At the r²SCAN level, La2Ru2SnSi in P4mm shows a second-order elastic constant C33 of 85.33 GPa, a second-order elastic constant C44 of 17.24 GPa, a ν (Hill average) of 0.291, a polycrystalline longitudinal sound velocity of 3.973 km s⁻¹, a polycrystalline transverse sound velocity of 2.156 km s⁻¹ and a Debye temperature derived from elastic moduli of 250.6 K. According to HSE, nitrogen-site fluorine in pyrite-type GeN2 in Pa-3 (6.25% F) has a computed largest spacing between adjacent energy levels near the Fermi level of 3.554 eV and a computed HOMO-LUMO energy gap ΔEHL of 3.554 eV.